Within HSE06, the carbon-lanthanum pair (CO–LaHf) in monoclinic HfO2 (O site surrounded by 3 Hf atoms averaging 2.08 Å away, m_tot(q = +2) = 1 μB, m_tot(q = +1) = 2 μB, q = +1 not in its ground-state configuration) (remark: it has rearranged away from the named sites; one charge is never the lowest (negative U); the host also self-traps holes; from an extrapolated curve; such barriers missed their lab check, and real ones can be far lower) is found to have a classical hole capture barrier at charge +1 from the configuration coordinate diagram of 2.43 eV.
Within HSE06, the magnesium-magnesium pair (MgSi–MgSi) in 4H-SiC (one Si(h) and one Si(k) site, total magnetic moment 2 μB in charge state 0 and 3 μB in charge state -1, metastable configuration for charge -1) (remark: the spin is unsure; may be a broken-symmetry spin state; from an extrapolated curve; such barriers missed their lab check, and real ones can be far lower) is found to have a classical hole capture barrier at charge -1 from the configuration coordinate diagram of 0.23 eV.